Calculated properties

* Sc3NbFe6Al2 in Cm, double counting: fixed, bands: pbesol, kelvin: 600: PBEsol+DMFT at 600 K with a fixed double counting, paramagnetic Eg (DMFT, paramagnetic) 0.0 eV, DMFT mass renormalization 2.20, linear specific-heat coefficient γ (DMFT, per f.u.) 134.8 mJ/(mol K²), largest long-lived local moment of the paramagnet along a single axis from dynamical mean-field theory 0.90 μB, largest unscreened (instantaneous) local moment along one axis within DMFT 1.95 μB
* Pt8CrO4(SO4)7 in P-4, #81: r²SCAN net magnetic moment μ 0.0 Bohr magnetons per atom
* NaSrNb3Te3O18 in P-3m1, #164: GGA-PBEsol calculated smallest direct gap 1.27 eV
* V2RuAg in P4/mmm, #123: r²SCAN heat of formation -0.2 eV per atom
* Sr2CaH6 in P-62m: r²SCAN volume per atom 14 Å³/atom
* Ca3Fe2B4C4As2 in C2, #5: r²SCAN heat of formation -0.5 eV per atom
* TlFeO2 in P21, #4: r²SCAN net magnetic moment μ 0.0 Bohr magnetons per atom
* SrBe3O4 in P-62c, #190: r²SCAN heat of formation -3.0 eV per atom